Simulation summary

formula; symmetry; case; method; remark; result
2H-MoSe2; P6_3/mmc; interstitial zinc (Zn_{i}); r²SCAN+rVV10; -; "Bader charge on Zn for defect charge state q = +2 0.92 e; Bader charge on Zn for defect charge state q = +1 0.78 e; Bader charge on Zn for defect charge state q = 0 0.64 e"
the gas-phase protolysis TaF5 + HN(CH3)2 → Ta(N(CH3)2)F4 + HF; -; -; PW6B95-D3(BJ)//ωB97X-D3(BJ); the same calculation in ωB97M-V missed its lab check on transition metals' reaction enthalpies; ΔrH(298 K) 46.1 kJ mol⁻¹
gas-phase dissociative electron attachment e⁻ + Mo(NtBu)2Cl → Mo(NtBu)2⁻ + Cl; -; -; r²SCAN-D4//ωB97X-D3(BJ); not checked against measurements; thermochemical threshold at 0 K 3.56 eV
non-crystalline In–Ga–Zn oxide with [In]:[Ga]:[Zn] = 2:1:2; -; "O atom (bonded to 3 In and 1 Ga; 3.16 Å from the defect) at an O vacancy holding one H (charge -1; as H on metal; the missing O was bonded to 3 In and 1 Ga; nearest metals Ga at 1.6 Å, In at 2.2 Å, In at 2.4 Å, In at 2.5 Å and Ga at 3.4 Å)"; r2SCAN meta-GGA; "not checked against measurements; a learned potential made the glass; it may ionize in a larger cell; metals trap two of the electrons, and in HSE06 such forms are almost never as stable as charge +1; includes a lasting rearrangement of the glass; without the cell's charged background, about 0.2 eV higher per unit of positive charge; with the core hole its sign may differ"; "initial-state ΔBE(O 1s) vs. the O mean in the defect-free film 0.23 eV; defect-induced initial-state shift in the O 1s binding energy of the same atom -0.04 eV"
α-Al2O3; -; carbon replacing oxygen (CO), charge -1, C2 symmetry, local vibrational mode: the highest of 2; PBEsol at r²SCAN's lattice; its lab check passed, but had no case like this; harmonic vibrational frequency 969 cm-1
rutile (TiO2); -; copper replacing titanium (CuTi), charge -2, spin 1/2, about C2h symmetry, nucleus: O with 2 Ti at 1.82 to 1.91 Å and 1 Cu at 2.10 Å, 2.1 Å from the atom with the most spin, mean of 2 alike; DD-PBE0 on HSE06 geometries; -; "¹⁷O isotropic hyperfine coupling constant -17.8 MHz; ¹⁷O axial hyperfine parameter b with A∥ = a + 2b -8.05 MHz; e²qQ/h for ¹⁷O -1.86 MHz; Voronoi spin population of the atom 0.044 electrons"
initially bare CoSi2(111), ending in a Si-Co-Si trilayer, after adsorbing 16.4 H per nm²; -; removal of one surface atom as CoH(g), 1.10 nm² cell; rev-vdW-DF2//r²SCAN+rVV10; "not checked against measurements; an upper bound"; removal energy at the easiest site found, with any ligands taken from the surface 5.69 eV
non-crystalline In–Ga–Zn oxide with [In]:[Ga]:[Zn] = 5:1:3; -; O atom (bonded to 1 In, 1 Ga and 1 Zn at 1.88 to 2.11 Å), defect-free, quenched sample 3; r²SCAN with semicore states; "such values missed their lab check; a learned potential made the glass"; electric quadrupole coupling constant C_Q of the O-17 nucleus 5.64 MHz
gas-phase dissociative ionization e⁻ + Mo(cod)(CO)2 → Mo(cod)(CO)⁺ + CO + 2 e⁻; -; cod: 1,5-cyclooctadiene; r²SCAN-D4//ωB97X-D3(BJ); not checked against measurements; thermochemical threshold at 0 K 7.96 eV
B in place of one Si atom 0.3 Å below the Ni/Si-terminated NiSi(111) surface; -; axes b < a < c; r²SCAN+rVV10 on rescaled rev-vdW-DF2 geometries; the same calculation in rev-vdW-DF2 missed its lab check on pure metals; "B-on-Si defect formation energy E_f (chemical potentials: gas-phase BH3 − 3/2 H2 for B, elemental solid for Si) 0.44 eV; solute segregation energy (zero at the corresponding site 4.9 Å deep, negative where this site is more stable) 0.09 eV"
[In(C7H5O3)(OH)(H2O)4]⁺ cation in water; -; "octahedral, singlet, ligand bound by 1 carboxyl O, protonated at phenolic O; ligand, in any protonation state: salicylate"; ωB97M-V/SMD//B3LYP-D4 with 12 explicit outer waters; -; total outer-water charge (IAO) 0.33 e
gaseous SiH3(SiMe3); -; name: (trimethylsilyl)silane; ωB97M-V without VV10//ωB97X-D3(BJ); -; net dipole moment 1.27 D
the gas-phase dissociative electron attachment e⁻ + GaMe2(dmp) → GaMe(dmp)⁻ + CH3; -; dmp: 3-dimethylaminopropyl; r²SCAN-D4//ωB97X-D3(BJ); not checked against measurements; thermochemical threshold at 0 K 2.65 eV
gaseous [AlI3]2; -; name: aluminium triiodide dimer; ωB97X-D3(BJ); -; "Al–Al distance 3.383 Å; minimum Al-I distance 2.438 Å"
anatase TiO2 supercell of 12 formula units with 2 Ti replaced by Er and 1 O vacancy; -; lowest arrangement found, stress-free, space group P1, the ideal anatase cell's axes a ≤ b, single domain at 0 K and fixed strain; DFT (PBEsol); "the same calculation in r2SCAN+rVV10 missed its lab check; the cell is polar, so this may be a frozen ferroelectric's response"; "effective k value along a over ±1 MV/cm 59.5; electric-field-induced polarisation at 1 MV/cm along the stiffer of the ±a directions 3.96 μC/cm2; stored energy density ∫E dP from 0 to 1 MV/cm along a, in the stiffer sense 1.89 J/cm³; induced dipole moment per unit volume along a at 1 MV/cm (softer bias polarity) 6.40 μC/cm2; stored energy density at 1 MV/cm along a (softer field polarity) 3.31 J/cm³"
RhSi; Pnma; H_{i} diffusion, no tunneling, in the fastest direction, nearly isotropic; r²SCAN+rVV10 + harmonic transition-state theory on rescaled r²SCAN geometries and vibrations; not checked against measurements; "log₁₀ D (D in m²/s) at 100 °C -12.2; log₁₀ D (D in m²/s) at 400 °C -9.4; log₁₀ D (D in m²/s) at 800 °C -8.3; activation energy for diffusion from the Arrhenius slope at 400 °C 0.44 eV; log₁₀[D₀/(m² s⁻¹)] at 400 °C -6.1"